LAK on r2SCAN geometries gives an In atom (bonded to 6 O; 3.70 Å from the defect) at an O vacancy (charge +2; the missing O was bonded to 3 In and 1 Zn; nearest metals In at 2.1 Å, Zn at 2.2 Å, In at 2.4 Å, In at 2.9 Å and Ga at 3.0 Å) in glassy InGaZnO₄ (remark: such values missed their lab check, which had only other elements; a learned potential made the glass) a quadrupole coupling C_Q of ¹¹⁵In of 177 MHz.